Simulation summary

## C11b Cr2Al (I4/mmm), Nb substituting for Al, 1 in 9
LAK results
electronic DOS in a window of about ±0.4 eV centered on the Fermi energy: 0.657 states/eV per atom

## Sn5Au2Sr5 (C2/m), neutral Sr_Sn (8-fold site), simulation box of 36 atoms
rev-vdW-DF2 results
remark: doubtful: a label or description may not fit the structure that was computed
electronic DOS in a window of about ±0.4 eV centered on the Fermi energy: 0.508 states/eV per atom